Computed values

Crystal  Symmetry  Theory  Result
Sc$_{3}$IrGa$_{3}$Ge$_{2}$  P-62m  DFT (r2SCAN)  Sc 3d PDOS per atom integrated over occupied states 1.9; DOS-weighted average of E − E$_{F}$ over occupied Sc 3d states -2.55 eV; Ir 5d PDOS per atom integrated over occupied states 8.0; DOS-weighted average of E − E$_{F}$ over occupied Ir 5d states -3.42 eV; Ga 4s PDOS per atom integrated over occupied states 1.1; DOS-weighted average of E − E$_{F}$ over occupied Ga 4s states -7.67 eV
CsMgGaF$_{6}$  Imma  DFT (r2SCAN)  Cs 5p PDOS per atom integrated over occupied states 5.9; centroid of the occupied Cs 5p PDOS (E$_{VBM}$ = 0) -4.52 eV; Ga 4s PDOS per atom integrated over occupied states 0.4; centroid of the occupied Ga 4s PDOS (E$_{VBM}$ = 0) -5.42 eV; Ga 4p PDOS per atom integrated over occupied states 0.6; centroid of the occupied Ga 4p PDOS (E$_{VBM}$ = 0) -3.40 eV
BaPd$_{3}$In$_{2}$  Cmcm  DFT (r2SCAN)  Ba 5p PDOS per atom integrated over occupied states 6.0; DOS-weighted average of E − E$_{F}$ over occupied Ba 5p states -13.81 eV; Pd 4d PDOS per atom integrated over occupied states 9.5; DOS-weighted average of E − E$_{F}$ over occupied Pd 4d states -2.70 eV; In 5s PDOS per atom integrated over occupied states 1.2; DOS-weighted average of E − E$_{F}$ over occupied In 5s states -6.01 eV
Sb$_{2}$(SO$_{4}$)$_{3}$  P2$_{1}$/c  DFT (r2SCAN)  Sb 5s PDOS per atom integrated over occupied states 1.8; centroid of the occupied Sb 5s PDOS (E$_{VBM}$ = 0) -5.60 eV; Sb 5p PDOS per atom integrated over occupied states 1.3; centroid of the occupied Sb 5p PDOS (E$_{VBM}$ = 0) -4.92 eV; S 3p PDOS per atom integrated over occupied states 1.2; centroid of the occupied S 3p PDOS (E$_{VBM}$ = 0) -6.38 eV
Ca$_{2}$Cu$_{3}$ZnSn$_{4}$  P-4m2  DFT (r2SCAN)  Cu 3d PDOS per atom integrated over occupied states 9.8; DOS-weighted average of E − E$_{F}$ over occupied Cu 3d states -3.28 eV; Zn 3d PDOS per atom integrated over occupied states 10; DOS-weighted average of E − E$_{F}$ over occupied Zn 3d states -7.59 eV; Sn 5s PDOS per atom integrated over occupied states 1.6; DOS-weighted average of E − E$_{F}$ over occupied Sn 5s states -7.56 eV
C$_{12}$H$_{10}$N$_{2}$S$_{2}$  P2$_{1}$  r2SCAN+rVV10  S 3p PDOS per atom integrated over occupied states 3.7; centroid of the occupied S 3p PDOS (E$_{VBM}$ = 0) -3.33 eV
double perovskite Sr$_{2}$LuIrO$_{6}$  -  DFT (r2SCAN)  Lu 5d PDOS per atom integrated over occupied states 1.4; DOS-weighted average of E − E$_{F}$ over occupied Lu 5d states -4.13 eV; Lu 4f PDOS per atom integrated over occupied states 14; DOS-weighted average of E − E$_{F}$ over occupied Lu 4f states -3.01 eV; Ir 5d PDOS per atom integrated over occupied states 6.3; DOS-weighted average of E − E$_{F}$ over occupied Ir 5d states -4.70 eV
Sc$_{2}$ZrPd$_{4}$Ge$_{4}$  Immm  DFT (r2SCAN)  Sc 3d PDOS per atom integrated over occupied states 1.8; DOS-weighted average of E − E$_{F}$ over occupied Sc 3d states -2.17 eV; Zr 4d PDOS per atom integrated over occupied states 3.0; DOS-weighted average of E − E$_{F}$ over occupied Zr 4d states -2.05 eV; Pd 4d PDOS per atom integrated over occupied states 9.2; DOS-weighted average of E − E$_{F}$ over occupied Pd 4d states -3.80 eV
Ho2(C2O4)(HPO3)2·4H2O  P-1  DFT (r2SCAN)  Ho 5d PDOS per atom integrated over occupied states 1.1; centroid of the occupied Ho 5d PDOS (E$_{VBM}$ = 0) -3.41 eV; H 1s PDOS per atom integrated over occupied states 0.5; centroid of the occupied H 1s PDOS (E$_{VBM}$ = 0) -5.43 eV; C 2p PDOS per atom integrated over occupied states 1.9; centroid of the occupied C 2p PDOS (E$_{VBM}$ = 0) -6.13 eV
Ag3Pd3GaO8  C2/m  DFT (r2SCAN)  Ga 4p PDOS per atom integrated over occupied states 0.7; DOS-weighted average of E − E$_{F}$ over occupied Ga 4p states -5.42 eV; O 2p PDOS per atom integrated over occupied states 4.9; DOS-weighted average of E − E$_{F}$ over occupied O 2p states -4.57 eV
La$_{4}$Pd$_{2}$Cu$_{5}$  P2/m  DFT (r2SCAN)  La 5d PDOS per atom integrated over occupied states 2.3; DOS-weighted average of E − E$_{F}$ over occupied La 5d states -2.30 eV; La 4f PDOS per atom integrated over occupied states 0.2; DOS-weighted average of E − E$_{F}$ over occupied La 4f states -2.13 eV; Pd 4d PDOS per atom integrated over occupied states 9.3; DOS-weighted average of E − E$_{F}$ over occupied Pd 4d states -3.48 eV
Sc$_{2}$CoNiGa  Imm2  DFT (r2SCAN)  Ga 4s PDOS per atom integrated over occupied states 1.3; DOS-weighted average of E − E$_{F}$ over occupied Ga 4s states -7.13 eV; Ga 4p PDOS per atom integrated over occupied states 2.7; DOS-weighted average of E − E$_{F}$ over occupied Ga 4p states -2.98 eV